At the HSE06-D3(BJ)//r²SCAN+rVV10 level, the reaction O-H* + O-Ni(iPr-amd)* → (O)2Ni* + HiPr-amd (later ligand exchange; following O-H* + Ni(iPr-amd)2 → O-Ni(iPr-amd)* + HiPr-amd; the grafted Ni is bonded to one O of the surface; iPr-amd = N,N'-diisopropylacetamidinato) on amorphous SiO2 with 4.1 OH per nm² (1.45 nm² cell) (remark: not checked against measurements; one patch of a glass that a learned potential made) shows an energy change of reaction to the separated products at the most favorable site identified of 2.07 eV. According to harmonic transition-state theory on rev-vdW-DF2, the reaction TiCpCl3* → TiCl3* + (Cp)* on Al-terminated Al3Ti(110) precovered with 7.1 CH3 per nm² (surface cell area 1.4 nm²) (remark: this method missed its lab check on clean surfaces' barriers; an adsorbed state may be short-lived; the layer has a lower arrangement that the search missed; the program warned about an electronic state; the layer rearranges into a lower form than its reference; the search may have missed a lower arrangement of the layer; the layer is metastable; only an estimate, as no saddle converged; may be too fast, as any rise to the separated fragments isn't counted) has a base-10 logarithm of the forward reaction rate constant in s⁻¹ at 200 °C of -24.0, a base-10 logarithm of the forward reaction rate constant in s⁻¹ at 300 °C of -17.4 and a base-10 logarithm of the forward reaction rate constant in s⁻¹ at 400 °C of -12.9.